Relaxed structures from a DFT study of the reaction O-H* + O-Ge(OH)3* → (O)2Ge(OH)2* + H2O (condensation; following O-H* + GeCl4 → O-GeCl3* + HCl and then O-GeCl3* + H2O → O-GeCl2(OH)* + HCl and then O-GeCl2(OH)* + H2O → O-GeCl(OH)2* + HCl and then O-GeCl(OH)2* + H2O → O-Ge(OH)3* + HCl; the grafted Ge is bonded to one O of the surface) on amorphous SiO2 with 4.1 OH per nm²

They can include metastable forms, forms that only their symmetry keeps from distorting, and reference structures, such as a clean host or a free molecule. Many lattices were held, and may come from another functional. Learned potentials proposed many of the starting structures, and made any amorphous part.

A slab (1 Cl, 1 Ge, 13 H, 62 O and 29 Si atoms), relaxed in r2SCAN+rVV10 with the first 34 atoms held:
106
Lattice="12.0481 0 0 -0.1842 12.0409 0 0 0 25" pbc="T T F"
H 6.495 8.504 6
H 1.397 2.37 6.221
H 5.891 4.253 6.189
H 11.44 11.547 6.235
O 0.269 11.591 6.618
O 0.771 2.226 6.933
O 8.161 3.645 7.092
H 10.633 4.226 7.212
Si 6.606 3.958 7.436
Si 6.571 8.685 7.449
Si 0.771 0.764 7.654
O 7.192 10.182 7.744
H 2.94 4.14 7.884
Si 9.444 3.98 8.027
O 5.941 2.668 8.148
O 7.549 7.546 8.092
O 5.076 8.57 8.086
O 2.237 0.405 8.21
O 6.488 5.182 8.481
O 9.145 0.083 8.704
O 11.695 0.874 8.784
O 9.067 5.368 8.81
O 3.884 10.753 8.875
O 9.703 2.679 8.951
Si 7.654 6.183 8.968
Si 7.948 10.878 9.001
Si 3.326 0.06 9.347
Si 10.2 1.178 9.301
Si 4.285 9.267 9.312
O 8.806 9.659 9.647
O 2.968 8.441 9.835
O 6.863 11.426 10.101
O 5.329 9.28 10.562
O 2.308 11.819 10.685
Si 3.016 4.29 9.324
O 3.011 5.886 9.453
O 4.472 1.163 9.661
Si 5.358 2.517 9.661
O 4.386 3.751 9.99
O 1.812 3.555 10.126
O 7.336 6.41 10.54
Si 2.856 7.017 10.565
O 6.532 2.633 10.788
O 10.344 1.098 10.904
Si 9.182 9.493 11.222
O 1.403 6.782 11.253
O 11.749 3.269 11.539
O 10.655 10.041 11.515
O 4.135 7.026 11.573
O 9.049 3.197 11.741
Si 1.321 3.288 11.65
O 9.028 7.968 11.69
Si 7.086 11.499 11.712
Si 10.458 2.378 11.9
Si 4.972 8.388 11.917
O 7.952 0.875 12.046
Si 7.621 2.448 11.967
Si 7.696 7.085 11.958
Si 1.992 0.264 12.14
O 8.137 10.353 12.109
O 1.96 1.897 12.218
O 0.305 11.797 12.368
O 6.422 7.961 12.489
O 1.751 4.552 12.598
Si 1.182 6.079 12.7
O 5.832 11.382 12.735
Si 11.398 10.596 12.835
O 3.986 9.258 12.852
O 8.058 6.049 13.146
O 11.714 6.027 13.291
O 2.71 11.573 13.272
O 10.688 1.873 13.407
O 0.177 9.325 13.393
O 7.119 2.833 13.474
O 1.917 7.138 13.708
H 5.714 4.238 13.804
O 10.354 11.263 13.905
Si 3.33 10.235 13.961
O 5.04 4.893 14.056
Si 1.091 8.402 14.365
Si 5.878 11.382 14.39
Si 10.29 0.734 14.479
Si 8.391 6.488 14.693
O 8.714 0.973 14.794
Si 7.385 1.923 14.837
H 7.587 8.649 14.819
H 7.976 10.738 14.831
O 6.17 0.858 14.931
Si 11.442 6.193 14.911
O 8.373 8.081 14.884
O 2.252 9.418 14.879
O 7.07 10.427 14.943
O 4.512 10.73 14.941
O 9.865 6.016 15.14
O 5.127 7.496 15.135
Ge 5.551 5.821 15.432
O 0.044 7.644 15.369
O 7.313 5.674 15.627
O 11.204 0.856 15.802
O 0.084 4.993 15.76
H 4.874 7.967 15.939
H 7.548 3.858 15.994
H 0.995 5.103 16.044
O 7.406 2.903 16.102
H 11.286 1.719 16.216
Cl 4.664 5.18 17.249

A slab (1 Cl, 1 Ge, 13 H, 62 O and 29 Si atoms), relaxed in r2SCAN+rVV10 with the first 34 atoms held:
106
Lattice="12.0481 0 0 -0.1842 12.0409 0 0 0 25" pbc="T T F"
H 6.495 8.504 6
H 1.397 2.37 6.221
H 5.891 4.253 6.189
H 11.44 11.547 6.236
O 0.269 11.59 6.618
O 0.771 2.226 6.933
O 8.161 3.645 7.092
H 10.634 4.226 7.212
Si 6.606 3.958 7.436
Si 6.571 8.685 7.449
Si 0.771 0.764 7.654
O 7.192 10.182 7.744
H 2.94 4.14 7.884
Si 9.444 3.98 8.027
O 5.941 2.668 8.148
O 7.549 7.546 8.092
O 5.076 8.57 8.086
O 2.237 0.405 8.21
O 6.488 5.182 8.481
O 9.145 0.083 8.704
O 11.695 0.874 8.784
O 9.067 5.368 8.81
O 3.884 10.753 8.875
O 9.703 2.679 8.951
Si 7.654 6.183 8.968
Si 7.948 10.878 9
Si 3.326 0.06 9.346
Si 10.2 1.178 9.301
Si 4.285 9.267 9.312
O 8.806 9.659 9.647
O 2.968 8.441 9.835
O 6.863 11.426 10.101
O 5.329 9.28 10.562
O 2.308 11.819 10.685
Si 3.022 4.289 9.324
O 3.019 5.886 9.448
O 4.473 1.163 9.661
Si 5.361 2.515 9.662
O 4.392 3.751 9.993
O 1.819 3.553 10.124
O 7.336 6.414 10.541
Si 2.857 7.015 10.56
O 6.538 2.624 10.788
O 10.35 1.098 10.904
O 1.404 6.776 11.244
Si 9.179 9.49 11.222
O 11.756 3.274 11.534
O 10.65 10.047 11.509
Si 1.328 3.291 11.65
O 4.134 7.025 11.569
O 9.057 3.195 11.735
O 9.024 7.969 11.697
Si 7.085 11.498 11.71
Si 10.469 2.38 11.898
Si 4.973 8.384 11.916
Si 7.634 2.442 11.962
Si 7.694 7.079 11.967
Si 1.994 0.265 12.14
O 7.961 0.868 12.052
O 8.131 10.348 12.11
O 1.962 1.898 12.218
O 0.308 11.797 12.376
O 6.416 7.952 12.504
O 1.763 4.556 12.593
Si 1.189 6.082 12.697
O 5.827 11.385 12.726
Si 11.39 10.599 12.832
O 4.001 9.244 12.877
O 8.065 6.04 13.147
O 11.724 6.021 13.289
O 2.724 11.577 13.261
O 10.701 1.877 13.406
O 0.157 9.324 13.394
O 7.137 2.83 13.471
H 5.759 4.271 13.671
O 1.917 7.157 13.691
O 10.333 11.269 13.891
O 5.117 4.931 13.982
Si 3.331 10.241 13.966
Si 1.086 8.41 14.361
Si 5.879 11.372 14.381
Si 10.302 0.74 14.479
Si 8.39 6.453 14.703
H 7.986 10.643 14.684
O 8.737 1.016 14.819
Si 7.382 1.915 14.83
O 6.176 0.849 14.924
Si 11.455 6.192 14.909
O 8.335 8.042 14.922
H 7.542 8.602 14.907
O 2.234 9.442 14.868
O 7.076 10.417 14.916
O 4.51 10.746 14.942
O 9.88 6.012 15.131
O 0.049 7.646 15.367
Ge 5.592 5.52 15.557
O 7.372 5.587 15.642
O 11.237 0.834 15.789
O 0.11 4.998 15.754
Cl 4.804 7.465 15.794
H 7.658 3.802 16.023
O 7.305 2.896 16.106
H 0.975 5.162 16.135
H 11.357 1.69 16.208
H 5.507 3.74 16.941
O 5.027 4.583 16.914

A slab (1 Cl, 1 Ge, 13 H, 62 O and 29 Si atoms), relaxed in r2SCAN+rVV10 with the first 34 atoms held:
106
Lattice="12.0481 0 0 -0.1842 12.0409 0 0 0 22.5" pbc="T T F"
H 6.495 8.504 6
H 1.397 2.37 6.221
H 5.891 4.253 6.189
H 11.44 11.547 6.236
O 0.269 11.591 6.618
O 0.771 2.226 6.933
O 8.161 3.645 7.092
H 10.633 4.226 7.212
Si 6.606 3.958 7.436
Si 6.571 8.685 7.449
Si 0.771 0.764 7.654
O 7.192 10.182 7.744
H 2.94 4.14 7.884
Si 9.444 3.98 8.027
O 5.941 2.668 8.148
O 7.549 7.546 8.092
O 5.076 8.57 8.086
O 2.237 0.405 8.21
O 6.488 5.182 8.481
O 9.145 0.083 8.704
O 11.695 0.874 8.784
O 9.067 5.368 8.81
O 3.884 10.753 8.875
O 9.703 2.679 8.951
Si 7.654 6.183 8.968
Si 7.948 10.878 9.001
Si 3.326 0.06 9.347
Si 10.2 1.178 9.301
Si 4.285 9.267 9.312
O 8.806 9.659 9.647
O 2.968 8.441 9.835
O 6.863 11.426 10.101
O 5.329 9.28 10.562
O 2.308 11.819 10.685
Si 3.02 4.283 9.326
O 3.021 5.881 9.469
O 4.473 1.162 9.659
Si 5.367 2.514 9.669
O 4.39 3.748 9.991
O 1.812 3.552 10.122
O 7.32 6.428 10.531
Si 2.841 7.019 10.566
O 6.532 2.622 10.805
O 10.35 1.094 10.903
O 1.386 6.79 11.244
Si 9.181 9.498 11.219
O 11.748 3.267 11.543
O 10.654 10.048 11.501
Si 1.318 3.286 11.647
O 4.118 7.031 11.599
O 9.05 3.197 11.721
O 9.023 7.976 11.685
Si 7.088 11.504 11.713
Si 10.453 2.375 11.899
Si 4.976 8.405 11.919
Si 7.626 2.452 11.99
Si 7.701 7.08 11.954
Si 1.991 0.266 12.14
O 7.961 0.871 12.051
O 8.133 10.351 12.108
O 1.96 1.899 12.217
O 0.306 11.797 12.371
O 6.407 7.935 12.507
O 1.75 4.564 12.582
Si 1.153 6.081 12.69
O 5.828 11.373 12.727
Si 11.395 10.595 12.827
O 3.991 9.247 12.876
H 4.668 5.79 13.11
O 8.105 6.033 13.104
O 11.688 6.022 13.276
O 2.713 11.573 13.264
O 10.671 1.867 13.406
O 0.163 9.313 13.377
O 7.195 2.81 13.513
O 5.131 5.101 13.611
O 1.898 7.136 13.694
O 10.345 11.253 13.895
Si 3.319 10.24 13.973
Si 1.072 8.399 14.361
Si 5.878 11.36 14.384
Si 10.309 0.722 14.486
Si 8.365 6.416 14.673
H 7.975 10.639 14.74
O 6.192 0.827 14.935
O 8.75 0.964 14.863
Si 7.406 1.89 14.852
Si 11.422 6.18 14.902
O 8.307 8 14.927
H 7.525 8.573 14.903
O 2.224 9.426 14.867
O 7.061 10.381 14.912
O 4.502 10.74 14.942
O 9.849 5.979 15.14
Ge 5.512 5.512 15.264
O 0.019 7.636 15.354
O 7.279 5.535 15.52
O 0.094 4.985 15.729
O 11.282 0.826 15.769
Cl 4.77 7.44 15.767
H 7.609 3.787 16.017
O 7.34 2.858 16.144
H 0.97 5.139 16.091
H 11.39 1.68 16.195
O 4.858 4.356 16.384
H 5.491 3.632 16.528

A slab (1 Ge, 14 H, 63 O and 29 Si atoms), relaxed in r2SCAN+rVV10 with the first 34 atoms held:
107
Lattice="12.0481 0 0 -0.1842 12.0409 0 0 0 22.5" pbc="T T F"
H 6.495 8.504 6
H 1.397 2.37 6.221
H 5.891 4.253 6.189
H 11.44 11.547 6.236
O 0.269 11.591 6.618
O 0.771 2.226 6.933
O 8.161 3.645 7.092
H 10.633 4.226 7.212
Si 6.606 3.958 7.436
Si 6.571 8.685 7.449
Si 0.771 0.764 7.654
O 7.192 10.182 7.744
H 2.94 4.14 7.884
Si 9.444 3.98 8.027
O 5.941 2.668 8.148
O 7.549 7.546 8.092
O 5.076 8.57 8.086
O 2.237 0.405 8.21
O 6.488 5.182 8.481
O 9.145 0.083 8.704
O 11.695 0.874 8.784
O 9.067 5.368 8.81
O 3.884 10.753 8.875
O 9.703 2.679 8.951
Si 7.654 6.183 8.968
Si 7.948 10.878 9.001
Si 3.326 0.06 9.347
Si 10.2 1.178 9.301
Si 4.285 9.267 9.312
O 8.806 9.659 9.647
O 2.968 8.441 9.835
O 6.863 11.426 10.101
O 5.329 9.28 10.562
O 2.308 11.819 10.685
Si 3.023 4.288 9.328
O 2.998 5.883 9.471
O 4.471 1.165 9.661
Si 5.363 2.515 9.662
O 4.399 3.756 9.989
O 1.829 3.543 10.134
O 7.329 6.415 10.534
Si 2.853 7.021 10.576
O 6.543 2.615 10.785
O 10.355 1.093 10.903
Si 9.182 9.488 11.22
O 1.407 6.801 11.284
O 11.762 3.267 11.536
O 10.652 10.041 11.517
O 4.132 7.033 11.582
O 9.065 3.19 11.725
Si 1.332 3.284 11.658
O 9.031 7.963 11.68
Si 7.088 11.495 11.71
Si 10.475 2.372 11.898
Si 4.984 8.389 11.919
O 7.974 0.861 12.05
Si 7.645 2.434 11.954
Si 7.7 7.077 11.955
Si 1.994 0.258 12.143
O 8.131 10.342 12.11
O 1.966 1.892 12.229
O 0.305 11.795 12.376
O 6.428 7.956 12.492
O 1.749 4.555 12.604
Si 1.177 6.078 12.721
O 5.827 11.39 12.723
Si 11.39 10.599 12.838
O 4.013 9.229 12.901
O 8.075 6.031 13.121
O 11.708 6.036 13.305
O 2.715 11.555 13.261
O 10.703 1.87 13.405
O 0.169 9.327 13.401
O 7.155 2.822 13.461
H 5.771 4.052 13.57
O 1.92 7.131 13.744
O 5.125 4.753 13.761
O 10.331 11.269 13.896
Si 3.338 10.235 13.982
Si 1.075 8.409 14.384
Si 5.881 11.384 14.381
Si 10.303 0.741 14.487
H 3.981 7.108 14.641
H 7.984 10.611 14.628
Si 8.336 6.468 14.682
O 8.746 1.039 14.843
Si 7.386 1.931 14.838
O 6.182 0.861 14.919
Si 11.405 6.204 14.922
O 8.309 8.063 14.868
H 7.506 8.606 14.9
O 2.246 9.418 14.882
O 7.08 10.431 14.911
O 4.511 10.765 14.947
O 9.826 6.025 15.136
O 4.765 7.121 15.212
Ge 5.468 5.523 15.294
O 0.017 7.654 15.375
O 7.237 5.654 15.569
O 11.25 0.825 15.789
O 0.056 5.009 15.77
H 7.56 3.866 15.987
O 7.284 2.936 16.09
H 11.331 1.667 16.246
H 0.909 5.178 16.176
O 4.833 4.687 16.691
H 5.316 3.861 16.837

A slab (1 Ge, 14 H, 63 O and 29 Si atoms), relaxed in r2SCAN+rVV10 with the first 34 atoms held:
107
Lattice="12.0481 0 0 -0.1842 12.0409 0 0 0 22.5" pbc="T T F"
H 6.495 8.504 6
H 1.397 2.37 6.221
H 5.891 4.253 6.189
H 11.44 11.547 6.236
O 0.269 11.591 6.618
O 0.771 2.226 6.933
O 8.161 3.645 7.092
H 10.633 4.226 7.212
Si 6.606 3.958 7.436
Si 6.571 8.685 7.449
Si 0.771 0.764 7.654
O 7.192 10.182 7.744
H 2.94 4.14 7.884
Si 9.444 3.98 8.027
O 5.941 2.668 8.148
O 7.549 7.546 8.092
O 5.076 8.57 8.086
O 2.237 0.405 8.21
O 6.488 5.182 8.481
O 9.145 0.083 8.704
O 11.695 0.874 8.784
O 9.067 5.368 8.81
O 3.884 10.753 8.875
O 9.703 2.679 8.951
Si 7.654 6.183 8.968
Si 7.948 10.878 9.001
Si 3.326 0.06 9.347
Si 10.2 1.178 9.301
Si 4.285 9.267 9.312
O 8.806 9.659 9.647
O 2.968 8.441 9.835
O 6.863 11.426 10.101
O 5.329 9.28 10.562
O 2.308 11.819 10.685
Si 3.021 4.283 9.325
O 3.019 5.881 9.467
O 4.472 1.163 9.658
Si 5.366 2.513 9.667
O 4.391 3.75 9.991
O 1.815 3.549 10.124
O 7.322 6.424 10.531
Si 2.841 7.019 10.563
O 6.534 2.618 10.796
O 10.35 1.095 10.903
O 1.384 6.789 11.24
Si 9.182 9.501 11.22
O 11.75 3.265 11.541
O 10.651 10.055 11.516
Si 1.32 3.283 11.649
O 4.119 7.027 11.595
O 9.049 3.2 11.714
O 9.029 7.977 11.677
Si 7.087 11.506 11.712
Si 10.451 2.379 11.896
Si 7.708 7.08 11.95
Si 4.979 8.4 11.92
Si 7.625 2.453 11.983
Si 1.994 0.261 12.144
O 7.962 0.872 12.053
O 8.13 10.35 12.109
O 1.963 1.897 12.221
O 0.306 11.801 12.382
O 6.415 7.935 12.5
O 1.746 4.564 12.583
Si 1.148 6.082 12.685
O 5.826 11.376 12.725
Si 11.385 10.608 12.844
O 3.991 9.245 12.868
H 4.659 5.746 13.047
O 8.121 6.039 13.102
O 11.684 6.023 13.276
O 2.713 11.561 13.268
O 10.664 1.881 13.407
O 0.15 9.329 13.407
O 7.182 2.82 13.497
O 5.149 5.1 13.581
O 1.891 7.139 13.687
O 10.331 11.276 13.904
Si 3.326 10.227 13.974
Si 1.071 8.398 14.366
Si 5.877 11.368 14.381
Si 10.289 0.748 14.494
Si 8.372 6.435 14.669
H 7.981 10.665 14.742
Si 7.376 1.92 14.85
H 7.548 8.592 14.839
O 6.176 0.838 14.928
O 8.733 1.006 14.877
Si 11.421 6.175 14.903
O 8.333 8.025 14.904
O 2.235 9.413 14.874
O 7.068 10.402 14.916
O 4.51 10.729 14.943
Ge 5.493 5.647 15.199
O 9.848 5.985 15.152
O 4.925 7.306 15.317
O 0.026 7.626 15.361
O 7.258 5.593 15.515
O 0.086 4.972 15.727
O 11.258 0.853 15.78
H 7.522 3.839 15.985
H 0.991 5.097 16.022
O 7.273 2.905 16.124
H 11.348 1.708 16.21
H 4.953 7.656 16.215
O 4.784 4.651 16.445
H 5.325 3.861 16.599

A slab (1 Ge, 14 H, 63 O and 29 Si atoms), relaxed in r2SCAN+rVV10 with the first 34 atoms held:
107
Lattice="12.0481 0 0 -0.1842 12.0409 0 0 0 22.5" pbc="T T F"
H 6.495 8.504 6
H 1.397 2.37 6.221
H 5.891 4.253 6.189
H 11.44 11.547 6.236
O 0.269 11.591 6.618
O 0.771 2.226 6.933
O 8.161 3.645 7.092
H 10.633 4.226 7.212
Si 6.606 3.958 7.436
Si 6.571 8.685 7.449
Si 0.771 0.764 7.654
O 7.192 10.182 7.744
H 2.94 4.14 7.884
Si 9.444 3.98 8.027
O 5.941 2.668 8.148
O 7.549 7.546 8.092
O 5.076 8.57 8.086
O 2.237 0.405 8.21
O 6.488 5.182 8.481
O 9.145 0.083 8.704
O 11.695 0.874 8.784
O 9.067 5.368 8.81
O 3.884 10.753 8.875
O 9.703 2.679 8.951
Si 7.654 6.183 8.968
Si 7.948 10.878 9.001
Si 3.326 0.06 9.347
Si 10.2 1.178 9.301
Si 4.285 9.267 9.312
O 8.806 9.659 9.647
O 2.968 8.441 9.835
O 6.863 11.426 10.101
O 5.329 9.28 10.562
O 2.308 11.819 10.685
Si 3.005 4.274 9.33
O 2.974 5.871 9.486
O 4.469 1.168 9.662
Si 5.369 2.519 9.674
O 4.385 3.755 9.987
O 1.806 3.528 10.135
O 7.32 6.438 10.523
Si 2.837 7.023 10.573
O 6.528 2.633 10.813
O 10.351 1.088 10.901
Si 9.198 9.509 11.213
O 1.404 6.81 11.303
O 10.681 10.04 11.479
O 11.752 3.238 11.587
O 4.141 7.023 11.576
Si 1.32 3.263 11.663
O 9.048 7.985 11.666
Si 7.095 11.506 11.716
O 9.054 3.189 11.753
Si 10.446 2.347 11.925
Si 7.729 7.089 11.934
Si 4.996 8.399 11.922
O 7.959 0.879 12.025
Si 7.617 2.457 12.008
Si 2.004 0.253 12.145
O 8.158 10.365 12.107
O 1.984 1.888 12.241
H 4.966 5.511 12.4
O 0.318 11.788 12.359
O 6.435 7.939 12.491
O 1.758 4.546 12.595
Si 1.155 6.056 12.724
O 5.845 11.37 12.747
Si 11.437 10.559 12.804
O 5.436 4.83 12.912
O 4 9.218 12.889
O 8.163 6.037 13.059
O 11.685 6.011 13.294
O 0.234 9.274 13.311
O 2.714 11.543 13.266
O 10.663 1.802 13.42
O 7.203 2.767 13.548
O 1.915 7.077 13.768
O 10.418 11.178 13.912
Si 3.329 10.218 13.983
Si 1.073 8.379 14.369
Si 5.882 11.361 14.41
Si 10.309 0.639 14.487
Ge 5.51 5.249 14.619
H 3.792 6.793 14.553
Si 8.311 6.377 14.652
O 8.725 0.789 14.789
H 7.951 10.642 14.847
Si 7.471 1.836 14.879
Si 11.374 6.186 14.913
O 4.689 6.774 14.922
H 7.462 8.521 14.928
O 2.239 9.39 14.879
O 7.036 10.355 14.944
O 4.496 10.744 14.949
O 6.194 0.831 14.967
H 4.531 3.218 14.965
O 8.246 7.952 14.96
O 9.801 5.963 15.145
O 7.124 5.486 15.334
O -0.028 7.657 15.338
O 4.891 3.897 15.548
O 11.222 0.782 15.808
O 0.081 5.021 15.751
H 7.409 3.679 16.13
O 7.731 2.765 16.156
H 11.166 1.597 16.315
H 0.854 5.259 16.268

A slab (1 Ge, 14 H, 63 O and 29 Si atoms), relaxed in r2SCAN+rVV10 with the first 34 atoms held:
107
Lattice="12.0481 0 0 -0.1842 12.0409 0 0 0 22.5" pbc="T T F"
H 6.495 8.504 6
H 1.397 2.37 6.221
H 5.891 4.253 6.189
H 11.44 11.547 6.236
O 0.269 11.59 6.618
O 0.771 2.226 6.933
O 8.161 3.645 7.092
H 10.634 4.226 7.212
Si 6.606 3.958 7.436
Si 6.571 8.685 7.449
Si 0.771 0.764 7.654
O 7.192 10.182 7.744
H 2.94 4.14 7.884
Si 9.444 3.98 8.027
O 5.941 2.668 8.148
O 7.549 7.546 8.092
O 5.076 8.57 8.086
O 2.237 0.405 8.21
O 6.488 5.182 8.481
O 9.145 0.083 8.704
O 11.695 0.874 8.784
O 9.067 5.368 8.81
O 3.884 10.753 8.875
O 9.703 2.679 8.951
Si 7.654 6.183 8.968
Si 7.948 10.878 9
Si 3.326 0.06 9.346
Si 10.2 1.178 9.301
Si 4.285 9.267 9.312
O 8.806 9.659 9.647
O 2.968 8.441 9.835
O 6.863 11.426 10.101
O 5.329 9.28 10.562
O 2.308 11.819 10.685
Si 3.02 4.283 9.326
O 3.019 5.881 9.467
O 4.472 1.163 9.659
Si 5.366 2.514 9.667
O 4.39 3.749 9.992
O 1.814 3.549 10.124
O 7.323 6.424 10.531
Si 2.841 7.018 10.564
O 6.534 2.619 10.796
O 10.352 1.097 10.903
O 1.385 6.789 11.241
Si 9.182 9.502 11.22
O 11.751 3.267 11.543
O 10.651 10.057 11.517
Si 1.321 3.284 11.649
O 4.12 7.027 11.595
O 9.049 3.201 11.712
O 9.03 7.977 11.676
Si 7.088 11.506 11.712
Si 10.451 2.381 11.896
Si 7.709 7.081 11.949
Si 4.979 8.401 11.92
Si 7.626 2.454 11.982
Si 1.994 0.262 12.144
O 7.963 0.873 12.051
O 8.129 10.35 12.108
O 1.964 1.898 12.221
O 0.306 11.802 12.383
O 6.415 7.936 12.499
O 1.748 4.565 12.584
Si 1.15 6.082 12.687
O 5.827 11.378 12.727
Si 11.385 10.61 12.845
O 3.991 9.247 12.867
H 4.662 5.749 13.044
O 8.121 6.04 13.101
O 11.686 6.023 13.278
O 2.714 11.563 13.268
O 10.661 1.883 13.408
O 0.15 9.33 13.408
O 7.182 2.821 13.495
O 5.145 5.106 13.587
O 1.893 7.141 13.688
O 10.331 11.279 13.905
Si 3.326 10.228 13.973
Si 1.072 8.4 14.366
Si 5.877 11.371 14.383
Si 10.288 0.75 14.494
Si 8.375 6.442 14.667
Si 7.375 1.924 14.85
H 7.56 8.604 14.83
H 7.98 10.686 14.769
O 6.175 0.842 14.929
O 8.731 1.006 14.879
Si 11.422 6.177 14.904
O 8.342 8.033 14.897
O 2.235 9.415 14.874
O 7.069 10.407 14.92
O 4.51 10.731 14.943
Ge 5.493 5.67 15.198
O 9.849 5.988 15.151
O 4.934 7.333 15.303
O 0.027 7.628 15.362
O 7.257 5.606 15.516
O 0.084 4.973 15.729
O 11.258 0.857 15.781
H 7.52 3.846 15.98
H 0.988 5.096 16.029
O 7.272 2.912 16.121
H 11.352 1.715 16.205
H 4.966 7.691 16.197
O 4.779 4.687 16.452
H 5.31 3.891 16.605

A slab (1 Ge, 14 H, 63 O and 29 Si atoms), relaxed in r2SCAN+rVV10 with the first 34 atoms held:
107
Lattice="12.0481 0 0 -0.1842 12.0409 0 0 0 25" pbc="T T F"
H 6.495 8.504 6
H 1.397 2.37 6.221
H 5.891 4.253 6.189
H 11.44 11.547 6.235
O 0.269 11.591 6.618
O 0.771 2.226 6.933
O 8.161 3.645 7.092
H 10.633 4.226 7.212
Si 6.606 3.958 7.436
Si 6.571 8.685 7.449
Si 0.771 0.764 7.654
O 7.192 10.182 7.744
H 2.94 4.14 7.884
Si 9.444 3.98 8.027
O 5.941 2.668 8.148
O 7.549 7.546 8.092
O 5.076 8.57 8.086
O 2.237 0.405 8.21
O 6.488 5.182 8.481
O 9.145 0.083 8.704
O 11.695 0.874 8.784
O 9.067 5.368 8.81
O 3.884 10.753 8.875
O 9.703 2.679 8.951
Si 7.654 6.183 8.968
Si 7.948 10.878 9.001
Si 3.326 0.06 9.347
Si 10.2 1.178 9.301
Si 4.285 9.267 9.312
O 8.806 9.659 9.647
O 2.968 8.441 9.835
O 6.863 11.426 10.101
O 5.329 9.28 10.562
O 2.308 11.819 10.685
Si 3.022 4.288 9.329
O 2.998 5.883 9.472
O 4.471 1.165 9.661
Si 5.363 2.515 9.662
O 4.398 3.756 9.989
O 1.828 3.544 10.136
O 7.328 6.415 10.534
Si 2.854 7.022 10.577
O 6.542 2.614 10.786
O 10.355 1.092 10.903
Si 9.182 9.488 11.221
O 1.408 6.801 11.286
O 11.761 3.268 11.536
O 10.651 10.043 11.518
O 4.133 7.034 11.584
O 9.065 3.19 11.725
Si 1.331 3.284 11.659
O 9.033 7.963 11.679
Si 7.087 11.495 11.711
Si 10.474 2.372 11.898
Si 4.985 8.389 11.92
Si 7.645 2.433 11.954
Si 7.702 7.077 11.954
Si 1.994 0.258 12.143
O 7.974 0.86 12.051
O 8.129 10.34 12.11
O 1.965 1.892 12.23
O 0.306 11.795 12.379
O 6.43 7.957 12.491
O 1.749 4.555 12.607
Si 1.178 6.078 12.723
O 5.827 11.39 12.726
Si 11.389 10.6 12.84
O 4.015 9.23 12.902
O 8.078 6.031 13.119
O 11.71 6.037 13.308
O 2.717 11.557 13.261
O 10.701 1.871 13.405
O 0.166 9.326 13.403
O 7.156 2.821 13.463
H 5.783 4.061 13.559
O 5.136 4.761 13.744
O 1.922 7.134 13.745
O 10.332 11.271 13.899
Si 3.339 10.237 13.982
Si 1.076 8.41 14.385
Si 5.882 11.385 14.384
Si 10.304 0.743 14.49
H 3.981 7.122 14.634
H 7.985 10.618 14.637
Si 8.339 6.472 14.68
O 8.747 1.041 14.847
Si 7.387 1.931 14.84
O 6.183 0.861 14.923
Si 11.406 6.205 14.925
O 8.313 8.068 14.857
H 7.511 8.611 14.892
O 2.246 9.421 14.881
O 7.08 10.432 14.916
O 4.511 10.766 14.949
O 9.826 6.029 15.139
O 4.773 7.134 15.194
Ge 5.47 5.533 15.278
O 0.019 7.655 15.378
O 7.236 5.664 15.566
O 11.256 0.831 15.788
O 0.053 5.01 15.774
H 7.561 3.865 15.993
O 7.281 2.937 16.093
H 11.345 1.676 16.237
H 0.904 5.178 16.185
O 4.823 4.699 16.671
H 5.294 3.867 16.815

A slab (1 Ge, 14 H, 63 O and 29 Si atoms), relaxed in r2SCAN+rVV10 with the first 34 atoms held:
107
Lattice="12.0481 0 0 -0.1842 12.0409 0 0 0 25" pbc="T T F"
H 6.495 8.504 6
H 1.397 2.37 6.221
H 5.891 4.253 6.189
H 11.44 11.547 6.235
O 0.269 11.591 6.618
O 0.771 2.226 6.933
O 8.161 3.645 7.092
H 10.633 4.226 7.212
Si 6.606 3.958 7.436
Si 6.571 8.685 7.449
Si 0.771 0.764 7.654
O 7.192 10.182 7.744
H 2.94 4.14 7.884
Si 9.444 3.98 8.027
O 5.941 2.668 8.148
O 7.549 7.546 8.092
O 5.076 8.57 8.086
O 2.237 0.405 8.21
O 6.488 5.182 8.481
O 9.145 0.083 8.704
O 11.695 0.874 8.784
O 9.067 5.368 8.81
O 3.884 10.753 8.875
O 9.703 2.679 8.951
Si 7.654 6.183 8.968
Si 7.948 10.878 9.001
Si 3.326 0.06 9.347
Si 10.2 1.178 9.301
Si 4.285 9.267 9.312
O 8.806 9.659 9.647
O 2.968 8.441 9.835
O 6.863 11.426 10.101
O 5.329 9.28 10.562
O 2.308 11.819 10.685
Si 3.007 4.292 9.329
O 2.983 5.888 9.463
O 4.473 1.168 9.662
Si 5.367 2.523 9.677
O 4.384 3.758 9.984
O 1.807 3.566 10.146
O 7.318 6.417 10.537
Si 2.841 7.02 10.577
O 6.515 2.647 10.84
O 10.343 1.088 10.901
Si 9.201 9.479 11.215
O 1.407 6.791 11.301
O 10.697 9.974 11.488
O 11.734 3.265 11.554
O 4.137 7.023 11.569
Si 1.303 3.297 11.667
O 8.995 7.966 11.716
Si 7.108 11.494 11.704
O 9.049 3.185 11.771
Si 10.453 2.355 11.916
Si 4.951 8.402 11.906
O 7.945 0.873 12.037
Si 7.614 2.449 12.028
Si 7.646 7.097 11.957
Si 2.012 0.274 12.143
O 8.193 10.379 12.103
O 1.954 1.905 12.224
O 0.338 11.766 12.355
O 6.401 8.012 12.485
O 1.715 4.558 12.63
O 5.854 11.32 12.716
Si 1.186 6.099 12.762
O 3.955 9.251 12.847
Si 11.464 10.531 12.796
O 7.919 6.08 13.182
O 0.279 9.272 13.319
O 2.76 11.614 13.275
O 10.716 1.799 13.401
O 11.724 6.106 13.364
O 7.206 2.771 13.572
O 1.982 7.135 13.744
O 10.427 11.163 13.89
Si 3.354 10.262 13.96
Si 1.176 8.418 14.377
Si 5.923 11.315 14.365
Si 10.343 0.634 14.454
O 8.759 0.807 14.739
Si 8.198 6.556 14.715
H 8.031 10.683 14.719
O 9.723 7.102 14.806
O 6.201 0.777 14.918
Si 7.463 1.794 14.871
Si 11.226 6.518 14.879
O 2.283 9.474 14.894
O 7.138 10.351 14.878
O 4.567 10.676 14.933
H 7.178 8.626 14.995
O 7.194 7.691 15.288
O 0.136 7.745 15.421
O 7.984 5.29 15.699
O 11.244 0.762 15.788
O 11.34 5.209 15.807
H 11.229 1.6 16.259
O 7.666 2.552 16.261
H 10.783 5.132 16.602
H 6.963 2.979 16.774
H 7.262 7.564 17.236
Ge 7.907 5.425 17.438
O 9.528 4.96 17.963
O 7.462 7.012 18.016
O 6.731 4.268 18.071
H 5.933 4.734 18.346
H 9.736 5.286 18.845
